Simulation summary

Q: What does PW91 give for trigonal TiTaNbC₃ in P3m1?
A: The electronic density of states near the Fermi level (within about 0.4 eV) is 0.325 states/eV per atom.

Q: What does PBEsol give for Ga substituting for Si (site 2 of 2) in PtPdSi2 in Pmn21 (12.5% Ga)?
A: The electronic density of states near the Fermi level (within about 0.4 eV) is 0.232 states/eV per atom.

Task: estimate the rSCAN result for C substituting for B in ScRh3B in Pm-3m (25% C).
Answer: electronic density of states near the Fermi level (within about 0.4 eV) 0.491 states/eV per atom

Task: estimate the LDA result for orthorhombic HfV₃O₈ in Pmmm.
Answer: electronic density of states near the Fermi level (within about 0.4 eV) 0.584 states/eV per atom, spin polarization near E_F 79.42 % and largest single-site spin moment (m_max) 0.909 Bohr magnetons

Task: estimate the PW91 result for TaP in P-6m2 (under -1.2% of biaxial strain in the (0001) plane).
Answer: electronic density of states near the Fermi level (within about 0.4 eV) 0.175 states/eV per atom

Task: estimate the PBEsol result for orthorhombic TiBe in Imma.
Answer: electronic density of states near the Fermi level (within about 0.4 eV) 0.766 states/eV per atom

Task: estimate the r2SCAN result for a neutral Mn-on-Ni antisite defect in half-Heusler NiMnSb (supercell of 24 atoms).
Answer: electronic density of states near the Fermi level (within about 0.4 eV) 0.396 states/eV per atom, spin polarization near E_F 22.87 %, net spin magnetic moment per cell 33.15 Bohr magnetons and largest single-site spin moment (m_max) 3.893 Bohr magnetons

Task: estimate the r²SCAN+rVV10 result for cubic ZnCuRh₄O₈ in F-43m.
Answer: electronic density of states near the Fermi level (within about 0.4 eV) 0.376 states/eV per atom